Calculated properties

Compound & Symmetry & Theory & Remark & Result \\
\hline
Ru4Ni & I4/m & DFT (PBEsol) & doubtful & density of states within about 0.2 eV of the Fermi energy 1.044 states/eV per atom \\
FeCo4Pd & P6/mmm, no. 191 & DFT (r2SCAN) & - & density of states within about 0.2 eV of the Fermi energy 0.766 states/eV per atom; spin polarisation in the vicinity of the Fermi level -64.47 %; maximum atom-resolved spin moment 3.101 μ_B; mL (most magnetic element) 0.060 μ_B \\
Ca2AgHgAs2 & P-6m2, no. 187 & DFT (PBEsol) & - & density of states within about 0.2 eV of the Fermi energy 0.246 states/eV per atom \\
ordered Ga0.25In0.5Al0.25N & I4/mmm, no. 139 & DFT (PBEsol) & - & density of states within about 0.2 eV of the Fermi energy 0.106 states/eV per atom \\